Simulation summary

Compound	Symmetry	Case	experiment	Method	Result
chalcopyrite copper aluminium disulphide	-	-	-	r2SCANh	formation energy per atom -1.02 eV atom⁻¹
ZrW24Mo7	Fm-3m	(331) surface	-	r2SCAN	γ_surf 3.54 J m-2
Br4LiTe	P-1, triclinic	-	-	r2SCAN+rVV10	average volume per atom 30.1 Å3/atom
rock-salt BaTe	Fm-3m	-	formation enthalpy -64.4 kcal/mol (298 K)	r2SCAN+rVV10	formation energy per atom -2.11 eV atom⁻¹
Ba2Li6Mg	C2/m, monoclinic	-	-	r2SCAN+rVV10	crystal density 2.03 g cm⁻³; E_hull (compound itself excluded from the hull) 26 meV/atom; cohesive energy 1.77 eV atom⁻¹; total density of states (TDOS) at EF 0.55 per eV per atom
O6Se2Te	P21/c, monoclinic	-	-	HSE06	calculated band gap Eg 2.76 eV
O8Ti3V	C222, orthorhombic	neutral vanadium-site vacancy (v(V)), vanadium-rich environment	-	r2SCAN+U	formation enthalpy 5.91 eV
(0001)-oriented C2TlZr3 surface	P63/mmc, hexagonal	-	-	r2SCAN	O adsorption energy (r2SCAN) -3.47 eV
As2K2PtSe6	P-3, trigonal	-	-	HSE06	calculated band gap Eg 1.30 eV
AlHf2Tc	P4/mmm, tetragonal	-	-	r2SCAN	average volume per atom 17.9 Å3/atom
Ag2HgSnTe2Se2	C2	(001) surface	-	HSE06, as a correction to r2SCAN+rVV10	HSE06 ionisation potential (IP) 5.33 eV; E_vac − EC (HSE06) 4.81 eV
GaS (gallium monosulfide)	R-3m, rhombohedral	-	-	rev-vdW-DF2	magnetic moment 0.00 μ_B/atom
Pt3SnBi5	P2/m	(013) surface	-	r2SCAN	γ_surf 0.66 J m-2
O12Tl6W	R-3, rhombohedral	-	-	r2SCAN	B0 140 GPa
MgTa2O6 (magnesium ditantalate)	P321, trigonal	-	-	r2SCAN	magnetic moment 0.00 μ_B/atom
CrGaV6	Pm-3, cubic	-	-	r2SCAN	average volume per atom 13.2 Å3/atom